Compound	System	Theory	Remark	Saddle-point energy relative to the neutral dangling bond and H2 at infinite separation [eV]
an N dangling bond (backed by two Si) near the interface of Si3N4 on the polar faces of GaN	1.8 Å into the amorphous Si3N4 from interface 2, the N face, (000-1), of GaN against Si3N4, total charge 0, reaction: among the atoms of N• + H2, a step that breaks N-H and N-H and forms N-H	HSE	one path at one site in one model; a more direct path may be much lower; an end point may not be fully relaxed; more than one step, with one saddle converged; not checked against measurements	0.09